Relaxed structures from a DFT study of SiClI adsorbed on Ni/Si-terminated NiSi(010) (axes b < a < c)

They can include metastable forms and reference structures, such as a clean host or a free molecule. Learned potentials proposed many of the starting structures, and made any amorphous part.

A slab (ClINi40Si41), relaxed in rev-vdW-DF2 with the first 32 atoms held:
83
Lattice="11.2008 0 0 -5.6004 10.3126 0 0 0 22.5" pbc="T T F"
Ni 1.742 0.04 6
Ni 7.342 0.04 6
Si -0.473 0.931 6
Si 5.128 0.931 6
Ni 1.058 2.618 6
Ni 6.659 2.618 6
Si 3.273 3.509 6
Si 8.873 3.509 6
Ni 1.742 5.196 6
Ni 7.343 5.196 6
Si -0.473 6.087 6
Si 5.128 6.087 6
Ni 1.058 7.774 6
Ni 6.659 7.774 6
Si -2.328 8.666 6
Si 3.273 8.666 6
Si 2.328 1.647 7.682
Si 7.928 1.647 7.682
Ni -1.058 2.538 7.682
Ni 4.542 2.538 7.682
Si 0.473 4.225 7.682
Si 6.073 4.225 7.682
Ni -1.742 5.117 7.682
Ni 3.858 5.117 7.682
Si -3.273 6.803 7.682
Si 2.328 6.803 7.682
Ni -1.058 7.695 7.682
Ni 4.542 7.695 7.682
Si 0.473 9.382 7.682
Si 6.073 9.382 7.682
Ni -1.742 10.273 7.682
Ni 3.858 10.273 7.682
Ni 1.765 0.049 9.344
Si -0.411 0.938 9.304
Si 8.841 3.534 9.307
Ni 1.767 5.195 9.342
Si -0.456 6.107 9.343
Si 5.146 6.091 9.344
Si 3.238 8.654 9.328
Ni 7.317 0.05 9.369
Si 5.105 0.942 9.368
Ni 1.086 2.634 9.36
Ni 6.631 2.627 9.353
Si 3.29 3.478 9.384
Ni 7.336 5.211 9.354
Ni 1.049 7.794 9.373
Ni 6.675 7.798 9.398
Si -2.324 8.675 9.358
Ni -1.062 2.567 10.907
Ni 3.871 10.285 10.886
Si 7.972 1.685 10.979
Si 0.468 4.242 11.004
Si 6.054 4.178 11.044
Ni -1.712 5.119 10.993
Ni 3.877 5.101 11.018
Si -3.244 6.782 11.048
Si 2.362 6.79 11.024
Ni -1.084 7.712 11.048
Ni 4.541 7.699 10.989
Si 2.276 1.575 11.105
Ni 4.495 2.498 11.149
Si 0.445 9.404 11.078
Si 6.053 9.438 11.053
Ni -1.742 10.269 11.057
Ni 7.47 0.103 12.499
Ni 7.368 5.182 12.547
Ni 1.092 7.807 12.547
Ni 6.624 7.803 12.51
Si 10.591 0.972 12.623
Ni 6.753 2.649 12.578
Ni 0.955 2.672 12.562
Ni 1.723 5.242 12.568
Si 5.231 6.044 12.632
Si -0.393 6.082 12.64
Si 3.235 8.635 12.626
Si 5.316 0.904 12.738
Si 3.115 3.508 12.652
Si 8.897 3.461 12.679
Si -2.48 8.664 12.695
Ni 1.545 0.113 12.756
Si -1.277 9.798 14.339
I 2.258 0.722 15.253
Cl -0.147 9.098 15.942

A slab (ClINi40Si41), relaxed in rev-vdW-DF2 with the first 32 atoms held:
83
Lattice="11.2008 0 0 -5.6004 10.3126 0 0 0 22.5" pbc="T T F"
Ni 1.742 0.04 6
Ni 7.342 0.04 6
Si -0.473 0.931 6
Si 5.128 0.931 6
Ni 1.058 2.618 6
Ni 6.659 2.618 6
Si 3.273 3.509 6
Si 8.873 3.509 6
Ni 1.742 5.196 6
Ni 7.343 5.196 6
Si -0.473 6.087 6
Si 5.128 6.087 6
Ni 1.058 7.774 6
Ni 6.659 7.774 6
Si -2.328 8.666 6
Si 3.273 8.666 6
Si 2.328 1.647 7.682
Si 7.928 1.647 7.682
Ni -1.058 2.538 7.682
Ni 4.542 2.538 7.682
Si 0.473 4.225 7.682
Si 6.073 4.225 7.682
Ni -1.742 5.117 7.682
Ni 3.858 5.117 7.682
Si -3.273 6.803 7.682
Si 2.328 6.803 7.682
Ni -1.058 7.695 7.682
Ni 4.542 7.695 7.682
Si 0.473 9.382 7.682
Si 6.073 9.382 7.682
Ni -1.742 10.273 7.682
Ni 3.858 10.273 7.682
Ni 7.361 0.049 9.342
Si 5.183 0.934 9.311
Si 3.242 3.53 9.308
Ni 1.735 5.208 9.348
Ni 7.368 5.199 9.34
Si -0.459 6.092 9.348
Si 5.147 6.107 9.341
Si -2.355 8.66 9.338
Ni 1.722 0.05 9.378
Si -0.489 0.942 9.363
Ni 1.033 2.627 9.354
Ni 6.684 2.632 9.362
Si 8.889 3.484 9.38
Ni 1.071 7.796 9.395
Ni 6.652 7.795 9.374
Si 3.272 8.671 9.353
Ni 4.54 2.565 10.914
Ni -1.718 10.289 10.922
Si 2.376 1.686 10.986
Si 0.455 4.184 11.042
Si 6.067 4.249 10.999
Ni -1.724 5.101 11.024
Ni 3.887 5.116 10.987
Si -3.243 6.79 11.03
Si 2.352 6.774 11.039
Ni -1.06 7.699 11
Ni 4.518 7.706 11.043
Ni 3.855 10.268 11.035
Si 7.884 1.579 11.1
Ni -1.104 2.504 11.136
Si 0.464 9.435 11.062
Si 6.038 9.401 11.08
Ni 1.848 0.106 12.497
Ni 6.565 2.682 12.548
Ni 1.028 7.795 12.51
Si 5.029 0.98 12.646
Ni 1.15 2.655 12.577
Ni 1.769 5.183 12.551
Ni 7.32 5.24 12.573
Si -0.371 6.039 12.639
Si 5.2 6.075 12.644
Ni 6.684 7.806 12.557
Si -2.38 8.644 12.623
Ni 7.181 0.109 12.747
Si -0.302 0.919 12.729
Si 3.299 3.462 12.683
Si 8.721 3.503 12.66
Si 3.129 8.632 12.671
Si 4.203 9.879 14.318
Cl 8.027 0.59 15.011
I 5.511 9.076 16.261

A slab (ClINi40Si41), relaxed in rev-vdW-DF2 with the first 32 atoms held:
83
Lattice="11.2008 0 0 -5.6004 10.3126 0 0 0 22.5" pbc="T T F"
Ni 1.742 0.04 6
Ni 7.342 0.04 6
Si -0.473 0.931 6
Si 5.128 0.931 6
Ni 1.058 2.618 6
Ni 6.659 2.618 6
Si 3.273 3.509 6
Si 8.873 3.509 6
Ni 1.742 5.196 6
Ni 7.343 5.196 6
Si -0.473 6.087 6
Si 5.128 6.087 6
Ni 1.058 7.774 6
Ni 6.659 7.774 6
Si -2.328 8.666 6
Si 3.273 8.666 6
Si 2.328 1.647 7.682
Si 7.928 1.647 7.682
Ni -1.058 2.538 7.682
Ni 4.542 2.538 7.682
Si 0.473 4.225 7.682
Si 6.073 4.225 7.682
Ni -1.742 5.117 7.682
Ni 3.858 5.117 7.682
Si -3.273 6.803 7.682
Si 2.328 6.803 7.682
Ni -1.058 7.695 7.682
Ni 4.542 7.695 7.682
Si 0.473 9.382 7.682
Si 6.073 9.382 7.682
Ni -1.742 10.273 7.682
Ni 3.858 10.273 7.682
Ni 7.339 0.05 9.349
Si 5.139 0.916 9.345
Si 3.223 3.496 9.327
Ni 7.367 5.201 9.345
Si 5.184 6.106 9.297
Ni 6.682 7.798 9.348
Si 3.254 8.688 9.32
Ni 1.755 0.057 9.366
Si -0.461 0.959 9.352
Ni 1.043 2.638 9.366
Ni 6.673 2.622 9.375
Si 8.886 3.505 9.364
Ni 1.717 5.202 9.385
Si -0.479 6.087 9.363
Ni 1.034 7.786 9.354
Si -2.311 8.66 9.375
Ni 3.876 5.14 10.882
Ni 4.536 7.717 10.947
Ni 4.525 2.52 10.955
Si 6.022 4.241 10.987
Ni -1.725 5.104 11.037
Si 2.372 6.852 10.98
Si 0.453 9.357 11.039
Si 6.08 9.373 11.014
Ni -1.734 10.265 11.041
Ni 3.889 10.28 11.001
Si 7.938 1.624 11.052
Si 2.32 1.67 11.091
Ni -1.083 2.549 11.094
Si 0.477 4.19 11.12
Si -3.269 6.771 11.056
Ni -1.083 7.666 11.113
Ni 6.583 2.657 12.509
Ni 1.881 5.272 12.488
Ni 1.747 0.049 12.574
Ni 7.352 0.04 12.564
Si -0.338 0.913 12.602
Si 3.322 3.533 12.617
Ni 7.21 5.242 12.566
Si 5.062 6.079 12.647
Ni 1.139 7.817 12.574
Ni 6.599 7.787 12.553
Si 5.208 0.882 12.66
Si 8.689 3.498 12.686
Si -0.291 6.07 12.715
Si -2.453 8.611 12.695
Si 3.276 8.633 12.683
Ni 1.152 2.678 12.775
Si -1.296 4.643 14.317
I 0.557 3.214 15.385
Cl -2.433 5.519 15.826

A slab (ClINi40Si41), relaxed in rev-vdW-DF2 with the first 32 atoms held:
83
Lattice="11.2008 0 0 -5.6004 10.3126 0 0 0 22.5" pbc="T T F"
Ni 1.742 0.04 6
Ni 7.342 0.04 6
Si -0.473 0.931 6
Si 5.128 0.931 6
Ni 1.058 2.618 6
Ni 6.659 2.618 6
Si 3.273 3.509 6
Si 8.873 3.509 6
Ni 1.742 5.196 6
Ni 7.343 5.196 6
Si -0.473 6.087 6
Si 5.128 6.087 6
Ni 1.058 7.774 6
Ni 6.659 7.774 6
Si -2.328 8.666 6
Si 3.273 8.666 6
Si 2.328 1.647 7.682
Si 7.928 1.647 7.682
Ni -1.058 2.538 7.682
Ni 4.542 2.538 7.682
Si 0.473 4.225 7.682
Si 6.073 4.225 7.682
Ni -1.742 5.117 7.682
Ni 3.858 5.117 7.682
Si -3.273 6.803 7.682
Si 2.328 6.803 7.682
Ni -1.058 7.695 7.682
Ni 4.542 7.695 7.682
Si 0.473 9.382 7.682
Si 6.073 9.382 7.682
Ni -1.742 10.273 7.682
Ni 3.858 10.273 7.682
Si 5.2 0.936 9.29
Si 3.239 3.546 9.315
Si -2.362 8.631 9.325
Ni 1.716 0.039 9.37
Ni 7.378 0.043 9.363
Si -0.488 0.94 9.367
Ni 1.027 2.631 9.362
Ni 6.687 2.642 9.357
Si 8.905 3.503 9.383
Ni 1.73 5.222 9.363
Ni 7.365 5.2 9.36
Si -0.472 6.079 9.357
Si 5.127 6.13 9.353
Ni 1.066 7.788 9.365
Ni 6.65 7.789 9.366
Si 3.297 8.672 9.383
Ni -1.724 10.254 10.838
Ni 4.539 2.557 10.89
Si 7.92 1.628 11.047
Si 2.4 1.673 10.959
Si 6.049 4.255 11.009
Ni 3.878 5.164 11.002
Si -3.245 6.778 11.038
Ni -1.063 7.673 10.999
Si 0.445 9.407 11.036
Ni -1.091 2.51 11.142
Si 0.463 4.2 11.054
Ni -1.71 5.094 11.084
Si 2.305 6.811 11.065
Ni 4.498 7.733 11.132
Si 6.1 9.354 11.098
Ni 3.895 10.288 11.103
Ni 1.946 0.085 12.498
Ni 6.505 2.604 12.521
Ni 1.21 2.67 12.548
Si -0.188 0.915 12.644
Si 4.961 0.891 12.62
Ni 1.779 5.194 12.563
Ni 7.32 5.204 12.573
Ni 0.981 7.827 12.592
Ni 6.731 7.784 12.595
Ni 7.196 0.157 12.733
Si 3.343 3.492 12.658
Si -0.365 6.028 12.71
Si 5.209 6.07 12.69
Si -2.306 8.601 12.68
Si 3.046 8.725 12.656
Si 8.765 3.485 12.774
Si 8.009 1.724 14.171
I 10.536 0.404 15.137
Cl 7.227 2.246 16.033
